First-principles data

* SrScAgSeTe2 in #63: PET-OMAD-S+D3(BJ) (machine-learned potential) bulk elastic modulus 53 GPa
* Ag2CuSnSe4 in I-4: MACE-MPA-0 (machine-learned potential) bulk elastic modulus 45 GPa
* Al5Sb3Se3 in #25: PET-OMAD-S+D3(BJ) (machine-learned potential) bulk elastic modulus 37 GPa
* LaAu2Ag2 in I4/mmm: DFT (PBEsol) bulk elastic modulus 100 GPa
* CaAg2S2 in #164: DFT (PBEsol) bulk elastic modulus 71 GPa
* La2PbI2 in #164: optB86b-vdW bulk elastic modulus 21 GPa
* SrZn3 in #12: PET-OMAD-S (machine-learned potential) bulk elastic modulus 49 GPa
* In6Ga6As11P in #38: hybrid DFT (HSE06) bulk elastic modulus 60 GPa
* SrCa4Au2 in #11: DFT (PBEsol) bulk elastic modulus 29 GPa
* KMo3Te3 in #176: PET-OMat-S (machine-learned potential) bulk elastic modulus 25 GPa
* MnPtCu2 in #139: DFT (PBEsol) bulk elastic modulus 182 GPa
* CuAlSeTe in #9: DFT (r2SCAN) bulk elastic modulus 63 GPa
* Al2InAs3 in #36: PET-OMat-S (machine-learned potential) bulk elastic modulus 60 GPa
* Pb2SnS2Se in P-3m1: SevenNet-l3i5 (machine-learned potential) bulk elastic modulus 51 GPa
* Ba2Cu2SO3 in #69: HSE12s bulk elastic modulus 86 GPa
* Ta2Pd in #69: DFT (PBEsol) bulk elastic modulus 219 GPa
* La4AgZn2Al in #166: DFT (PBEsol) bulk elastic modulus 54 GPa
* Al2Se3 in #36: r2SCAN+D3(BJ) bulk elastic modulus 39 GPa
* Mn2IrSi in #216: DFT (PBEsol) bulk elastic modulus 263 GPa
* Sc5RuPd4 in #123: DFT (PBEsol) bulk elastic modulus 131 GPa
* Pd3Au3Cu2 in #71: EAM (force field) bulk elastic modulus 158 GPa
* Sc4Li2AlGa3 in #38: DFT (PBEsol) bulk elastic modulus 65 GPa
* Ti4CoAg in #123: DFT (PBEsol) bulk elastic modulus 140 GPa
* Mg4Hf4Sb3As in #38: DFT (PBEsol) bulk elastic modulus 78 GPa
* AgCdInS3 in #8: PET-OMat-S (machine-learned potential) bulk elastic modulus 51 GPa
* Al10AsP7Sb2 in Pm: PET-OMat-S (machine-learned potential) bulk elastic modulus 81 GPa
* Ag3GaAl2 in #59: DFT (PBEsol) bulk elastic modulus 101 GPa
* Fe2CoPt2Ni in #99: EAM (force field) bulk elastic modulus 187 GPa
* Zr3VTe8 in #166: rVV10 bulk elastic modulus 28 GPa
* ZrVSb in #139: DFT (PBEsol) bulk elastic modulus 138 GPa
* BaSrMgAs2 in #36: PET-MAD-S 1.6 (machine-learned potential) bulk elastic modulus 38 GPa
* LaY2In6 in #191: PET-OMAD-S (machine-learned potential) bulk elastic modulus 56 GPa